Q: What does DFT (PBE) give for Li5NCl2 in R-3m?
A: The theoretical direct gap Eg,dir is 2.016 eV.

Task: estimate the WC result for Li2F in P-3m1 (on the lattice of Ag2F).
Answer: N(E) within ~0.2 eV of EF 0.146 states/eV per atom